{"formula": "a-InGaZnO₄ (cooling rate 270 K/ps)", "case": "Ga atom (neighbours O at 1.83, 1.88 and 1.96 Å; H at 1.52 Å; nearest metal In at 3.08 Å; 1.52 Å from the defect) at an O vacancy holding two H (charge 0; as two H on metals; the missing O was bonded to 2 In and 1 Ga; nearest metals Ga at 1.8 Å, In at 2.3 Å, Zn at 2.8 Å, In at 2.9 Å and Zn at 3.5 Å)", "xc": "LAK ΔSCF on r²SCAN geometries", "remark": "not checked against measurements; a learned potential made the glass; includes a lasting rearrangement of the glass", "core-level Ga 2p binding-energy shift (relative to its element's mean in the defect-free film) [eV]": -0.13}